First-principles data

## KHC4O4Cl2 (P1)
r2SCAN results
Raman shift of the strongest line: 92 cm^-1
percent of the area under the Raman spectrum due to the strongest band: 16
scattering efficiency of the strongest Raman line: 98 ×10⁻⁹ per cm per sr
sum of the scattering efficiencies of all Raman lines: 630 ×10⁻⁹ per cm per sr
mean ε∞: 2.66

## triclinic TiZrCa₂Ge₂O₁₀ (P-1)
r2SCAN results
Raman shift of the strongest line: 497 cm^-1
percent of the area under the Raman spectrum due to the strongest band: 14
scattering efficiency of the strongest Raman line: 80 ×10⁻⁹ per cm per sr
sum of the scattering efficiencies of all Raman lines: 560 ×10⁻⁹ per cm per sr
mean ε∞: 3.94

## Cs3Ba4(CO3)3F5 (P63mc)
r2SCAN results
Raman shift of the strongest line: 1067 cm^-1
percent of the area under the Raman spectrum due to the strongest band: 21
scattering efficiency of the strongest Raman line: 18 ×10⁻⁹ per cm per sr
sum of the scattering efficiencies of all Raman lines: 84 ×10⁻⁹ per cm per sr
mean ε∞: 2.54

## rhombohedral BiTa₃P₆O₂₄ (R3)
r2SCAN results
Raman shift of the strongest line: 1259 cm^-1
percent of the area under the Raman spectrum due to the strongest band: 19
scattering efficiency of the strongest Raman line: 110 ×10⁻⁹ per cm per sr
sum of the scattering efficiencies of all Raman lines: 590 ×10⁻⁹ per cm per sr
mean ε∞: 3.15

## ZnSiSb2 (I-42d)
r²SCAN+rVV10 and r²SCAN results
Raman shift of the strongest line: 90 cm^-1
percent of the area under the Raman spectrum due to the strongest band: 26
scattering efficiency of the strongest Raman line: 6800 ×10⁻⁹ per cm per sr
sum of the scattering efficiencies of all Raman lines: 26000 ×10⁻⁹ per cm per sr
mean ε∞: 14.19

## rhombohedral SrBa₂TeO₆ (R-3)
r2SCAN results
Raman shift of the strongest line: 727 cm^-1
percent of the area under the Raman spectrum due to the strongest band: 45
scattering efficiency of the strongest Raman line: 140 ×10⁻⁹ per cm per sr
sum of the scattering efficiencies of all Raman lines: 320 ×10⁻⁹ per cm per sr
mean ε∞: 3.63

## monoclinic AlCuTeS (Cc)
r2SCAN results
Raman shift of the strongest line: 233 cm^-1
percent of the area under the Raman spectrum due to the strongest band: 54
scattering efficiency of the strongest Raman line: 2600 ×10⁻⁹ per cm per sr
sum of the scattering efficiencies of all Raman lines: 4800 ×10⁻⁹ per cm per sr
mean ε∞: 7.49

## cubic BeZn₃Se₄ (P-43m)
r2SCAN results
Raman shift of the strongest line: 98 cm^-1
percent of the area under the Raman spectrum due to the strongest band: 60
scattering efficiency of the strongest Raman line: 330 ×10⁻⁹ per cm per sr
sum of the scattering efficiencies of all Raman lines: 550 ×10⁻⁹ per cm per sr
mean ε∞: 6.17

## monoclinic NbGaO₄ (C2/m)
r2SCAN results
Raman shift of the strongest line: 910 cm^-1
percent of the area under the Raman spectrum due to the strongest band: 22
scattering efficiency of the strongest Raman line: 280 ×10⁻⁹ per cm per sr
sum of the scattering efficiencies of all Raman lines: 1300 ×10⁻⁹ per cm per sr
mean ε∞: 4.22

## double perovskite Ca₂NaIO₆
r2SCAN results
Raman shift of the strongest line: 716 cm^-1
percent of the area under the Raman spectrum due to the strongest band: 62
scattering efficiency of the strongest Raman line: 270 ×10⁻⁹ per cm per sr
sum of the scattering efficiencies of all Raman lines: 440 ×10⁻⁹ per cm per sr
mean ε∞: 3.16

## rhombohedral Sn₂Ru₃Ta₂ (R3m)
r2SCAN results
Raman shift of the strongest line: 111 cm^-1
percent of the area under the Raman spectrum due to the strongest band: 14
scattering efficiency of the strongest Raman line: 4600 ×10⁻⁹ per cm per sr
sum of the scattering efficiencies of all Raman lines: 34000 ×10⁻⁹ per cm per sr
mean ε∞: 24.70

## lizardite-1T (Mg₃Si₂O₉H₄)
r²SCAN+rVV10 and r²SCAN results
Raman shift of the strongest line: 3815 cm^-1
percent of the area under the Raman spectrum due to the strongest band: 48
scattering efficiency of the strongest Raman line: 53 ×10⁻⁹ per cm per sr
sum of the scattering efficiencies of all Raman lines: 110 ×10⁻⁹ per cm per sr
mean ε∞: 2.45

## orthorhombic ZnMgF₄ (Pnc2)
r2SCAN results
Raman shift of the strongest line: 266 cm^-1
percent of the area under the Raman spectrum due to the strongest band: 20
scattering efficiency of the strongest Raman line: 1.7 ×10⁻⁹ per cm per sr
sum of the scattering efficiencies of all Raman lines: 8.5 ×10⁻⁹ per cm per sr
mean ε∞: 2.19

## Heusler AlZrCu₂ (Fm-3m)
r2SCAN results
Raman shift of the strongest line: 136 cm^-1

## orthorhombic Li₃SbS₃ (Pna2₁)
r2SCAN results
Raman shift of the strongest line: 339 cm^-1
percent of the area under the Raman spectrum due to the strongest band: 16
scattering efficiency of the strongest Raman line: 790 ×10⁻⁹ per cm per sr
sum of the scattering efficiencies of all Raman lines: 5100 ×10⁻⁹ per cm per sr
mean ε∞: 5.03

## cubic Laves phase Ir₂Sr
r2SCAN results
Raman shift of the strongest line: 166 cm^-1

## metanatrolite (Al₂Na₂Si₃O₁₀) (C2)
r2SCAN results
Raman shift of the strongest line: 478 cm^-1
percent of the area under the Raman spectrum due to the strongest band: 14
scattering efficiency of the strongest Raman line: 11 ×10⁻⁹ per cm per sr
sum of the scattering efficiencies of all Raman lines: 78 ×10⁻⁹ per cm per sr
mean ε∞: 2.39

## Mg5Te4S (P3m1)
r²SCAN+rVV10 and r²SCAN results
Raman shift of the strongest line: 241 cm^-1
percent of the area under the Raman spectrum due to the strongest band: 25
scattering efficiency of the strongest Raman line: 63 ×10⁻⁹ per cm per sr
sum of the scattering efficiencies of all Raman lines: 260 ×10⁻⁹ per cm per sr
mean ε∞: 4.80

## Ga2Te2Se (Cc)
r²SCAN+rVV10 and r²SCAN results
Raman shift of the strongest line: 123 cm^-1
percent of the area under the Raman spectrum due to the strongest band: 52
scattering efficiency of the strongest Raman line: 12000 ×10⁻⁹ per cm per sr
sum of the scattering efficiencies of all Raman lines: 24000 ×10⁻⁹ per cm per sr
mean ε∞: 8.64

## tetragonal TlSb₄F₁₃ (I-4)
r2SCAN results
Raman shift of the strongest line: 536 cm^-1
percent of the area under the Raman spectrum due to the strongest band: 22
scattering efficiency of the strongest Raman line: 93 ×10⁻⁹ per cm per sr
sum of the scattering efficiencies of all Raman lines: 430 ×10⁻⁹ per cm per sr
mean ε∞: 2.76

## rhombohedral CuBa₂O₂Cl (R-3m)
r2SCAN results
Raman shift of the strongest line: 255 cm^-1
percent of the area under the Raman spectrum due to the strongest band: 87
scattering efficiency of the strongest Raman line: 240 ×10⁻⁹ per cm per sr
sum of the scattering efficiencies of all Raman lines: 270 ×10⁻⁹ per cm per sr
mean ε∞: 3.50

## rhombohedral Zn₂GeO₄
r2SCAN results
Raman shift of the strongest line: 789 cm^-1
percent of the area under the Raman spectrum due to the strongest band: 59
scattering efficiency of the strongest Raman line: 150 ×10⁻⁹ per cm per sr
sum of the scattering efficiencies of all Raman lines: 250 ×10⁻⁹ per cm per sr
mean ε∞: 3.29

## trigonal V₅Rb₃O₁₄ (P31m)
r2SCAN results
Raman shift of the strongest line: 710 cm^-1
percent of the area under the Raman spectrum due to the strongest band: 13
scattering efficiency of the strongest Raman line: 330 ×10⁻⁹ per cm per sr
sum of the scattering efficiencies of all Raman lines: 2600 ×10⁻⁹ per cm per sr
mean ε∞: 4.03

## trigonal AlSrSiH (P3m1)
r2SCAN results
Raman shift of the strongest line: 152 cm^-1
percent of the area under the Raman spectrum due to the strongest band: 53
scattering efficiency of the strongest Raman line: 3500 ×10⁻⁹ per cm per sr
sum of the scattering efficiencies of all Raman lines: 6600 ×10⁻⁹ per cm per sr
mean ε∞: 11.29